{"compound": "HgBi2", "space_group": "P-3m1", "system": "(10-10) surface, 3.9 Å film", "method": "rVV10", "work function [eV]": 4.38}
{"compound": "CaGaAl2", "system": "thin film exposing the (001) face, slab thickness of about 11 Å, indexed in the ordered cell, Al atoms nearest the surface replaced with In", "method": "LDA", "work function [eV]": 4.04}
{"compound": "rhombohedral BaAuZnIn(11-20) surface", "space_group": "R3m", "system": "t_film = 9.1 Å", "method": "optPBE-vdW", "work function [eV]": 3.28}
{"compound": "tetragonal ScZr8(001) surface", "space_group": "I4/mmm", "system": "t_film = 6.6 Å", "method": "HSE06", "work function [eV]": 3.49}
{"compound": "tetragonal SrScSn(100) surface", "space_group": "P4/nmm", "system": "t_film = 4.8 Å", "method": "MS1", "work function [eV]": 2.67}
{"compound": "orthorhombic AgAsS(001) surface", "space_group": "Pnma", "system": "t_film = 14.8 Å", "method": "r2SCAN", "work function [eV]": 4.83}
{"compound": "platinum monoboride", "system": "thin film exposing the (100) face, ~8 Å thick, outermost Pt replaced by Pd", "method": "PBEsol", "work function [eV]": 4.72}
{"compound": "In3Se2S2", "space_group": "C2/m", "system": "(110) surface, 7.4 Å film", "method": "PBEsol", "work function [eV]": 5.03}
{"compound": "Cu3Au-type Pt3In(311) surface", "system": "t_film = 4.8 Å", "method": "HSE06", "work function [eV]": 4.78}
{"compound": "Ti2Pt3", "space_group": "Cmcm", "system": "(001) surface, 9.2 Å film", "method": "HSE12", "work function [eV]": 4.58}
{"compound": "Ti6Bi2P", "system": "thin film exposing the (10-10) face, slab thickness of about 12 Å, indexed in the ordered cell, Ti atoms nearest the surface replaced with Ta", "method": "LDA", "work function [eV]": 4.03}
{"compound": "Pt6Cu5As", "space_group": "Immm", "system": "(001) surface, 5.9 Å film", "method": "BEEF-vdW", "work function [eV]": 5.29}
{"compound": "rhombohedral ScPt3Ga3(10-11) surface", "space_group": "R-3", "system": "t_film = 11.0 Å", "method": "r²SCAN+rVV10", "work function [eV]": 4.50}
{"compound": "tetragonal In5PAs4(100) surface", "space_group": "I4/mmm", "system": "t_film = 4.0 Å", "method": "PBEsol", "work function [eV]": 4.70}
{"compound": "tetragonal Ti2Pt2In(100) surface", "space_group": "P4/mbm", "system": "t_film = 11.0 Å", "method": "HSE06", "work function [eV]": 3.93}
{"compound": "tetragonal Ni6SnTeSe(100) surface", "space_group": "I4mm", "system": "t_film = 7.4 Å", "method": "PBEsol", "work function [eV]": 4.58}